Computed values

Within r2SCAN meta-GGA, an interstitial H atom (H$_\text{i}$) in Ni2 Sn1 U2 (space group P4/mbm) is found to have an E$_b$ of one added H atom of 0.37 eV, an effective volume of one added hydrogen atom of 3.2 Å³ and a M$_{tot}$(host cell + one H atom) − M$_{tot}$(host cell) of 0.10 μB.
Within r2SCAN meta-GGA, an interstitial H atom (H$_\text{i}$) in L12 Cu$_3$Ag is found to have an E$_b$ of one added H atom of -0.22 eV, an effective volume of one added hydrogen atom of 2.4 Å³ and a M$_{tot}$(host cell + one H atom) − M$_{tot}$(host cell) of 0.00 μB.
An interstitial H atom (H$_\text{i}$) in Al1 O4 Ta1 (space group C2/m) was studied in r2SCAN meta-GGA, where its E$_b$ of one added H atom equals -1.83 eV, its effective volume of one added hydrogen atom equals 3.3 Å³ and its M$_{tot}$(host cell + one H atom) − M$_{tot}$(host cell) equals 1 μB.
Within r2SCAN meta-GGA, an interstitial H atom (H$_\text{i}$) in Be1 Ga1 Ir2 (space group Fm$\bar{3}$m) is found to have an E$_b$ of one added H atom of -0.78 eV, an effective volume of one added hydrogen atom of 3.5 Å³ and a M$_{tot}$(host cell + one H atom) − M$_{tot}$(host cell) of 0.00 μB.
An interstitial H atom (H$_\text{i}$) in delta-SrSiO$_3$ was studied in r2SCAN meta-GGA, where its E$_b$ of one added H atom equals -2.36 eV, its effective volume of one added hydrogen atom equals 3.9 Å³ and its M$_{tot}$(host cell + one H atom) − M$_{tot}$(host cell) equals 1 μB.
Within OFR2, an interstitial H atom (H$_\text{i}$) in ordered TiGe$_{0.125}$Si$_{0.875}$ (space group P$\bar{1}$) is found to have an E$_b$ of one added H atom of -0.14 eV, an effective volume of one added hydrogen atom of 1.0 Å³ and a M$_{tot}$(host cell + one H atom) − M$_{tot}$(host cell) of 0.00 μB.
An interstitial H atom (H$_\text{i}$) in Hf2 Si4 Ta3 (space group P4$_1$2$_1$2) was studied in r2SCAN meta-GGA, where its E$_b$ of one added H atom equals -0.39 eV, its effective volume of one added hydrogen atom equals 1.3 Å³ and its M$_{tot}$(host cell + one H atom) − M$_{tot}$(host cell) equals 0.00 μB.
Within r2SCAN+rVV10, an interstitial H atom (H$_\text{i}$) in In2 Sm5 Te2 (space group Cmce) (remark: 4f moments left out) is found to have an E$_b$ of one added H atom of 0.48 eV, an effective volume of one added hydrogen atom of 5.4 Å³ and a M$_{tot}$(host cell + one H atom) − M$_{tot}$(host cell) of -0.93 μB.